Computed values

compound  space group  method  K_0 [GPa]
tetragonal TaNb2  #139  r2SCAN meta-GGA  185